First-principles data

We ran rVV10 on HfSnTe2 [P4mm] (remark: doubtful: the cell and its end members may not have kept one structure) and found that its E$_{mix}$ (ref. HfTe and SnTe, both P4/nmm) is 245.5 meV per atom.